Crystal	Space group	System	Functional	Result
BaAlC	R-3m	(01-15) surface	r²SCAN+rVV10	surface energy 0.57 J/m2
hexagonal Cr3Nb9S16	P-6	-	DFT-r2SCAN	volume 19.3 Å³/atom
hexagonal Al2Pt3Th	P6/mmm	-	DFT-r2SCAN	density 13.48 g/cm³; energy above competing phases 107 meV/atom; cohesive energy 6.13 eV/atom; states at Fermi level 0.47 per eV per atom
rhombohedral O6TeW	R-3	-	DFT-r2SCAN	density 6.98 g/cm³; energy above competing phases 19 meV/atom; cohesive energy 5.00 eV/atom
(0 0 1) tetragonal Sc2W7 surface	I4/mmm	-	r²SCAN+rVV10	work function 3.05 eV
(0001) trigonal FePd2 surface	P-3m1	-	DFT-r2SCAN	work function 4.62 eV
KBaVO3(SeO3)	Pbcm	-	DFT-r2SCAN	formation energy -2.27 eV/atom
Co9Ga8Sb2	P-1	(12-2) surface	DFT-r2SCAN	surface energy 1.12 J/m2
(01-12) trigonal AgSbSnTe3 surface	P3m1	-	DFT-r2SCAN	surface energy 0.22 J/m2
cubic PbPtTl	F-43m	-	r²SCAN+rVV10	formation energy -0.17 eV/atom
orthorhombic CsGdI4	Pbcm	-	PBEsol, at the excited state's structure	depth of Ce³⁺'s 5d level below the conduction band 0.53 eV
cubic N8Nb3Zr5	Im-3m	-	DFT-r2SCAN	volume 11.5 Å³/atom